ordered PbTe₀.₂₅Se₀.₇₅ (Pm3̄m, #221) by PBE → V/N 31.9 Å^3/atom
SnS, two-dimensional structure by PET-OMat-S (machine-learned potential) → mean in-plane stiffness (2D Young's modulus) 45.02 N/m